Simulation summary

When a vacancy of Hf next to interstitial H in monoclinic HfO2 (space group P21/c) (net spin 0 μB at charge -1 and 1 μB at charge -2, in a metastable form at charge -2) is calculated with DFT (r2SCAN) (remark: one charge is never the lowest (negative U)), the configuration coordinate displacement ΔQ for the -1/-2 transition is 7.27 amu^½ Å and the maximum atomic displacement between charge states -1 and -2 is 1.12 angstrom.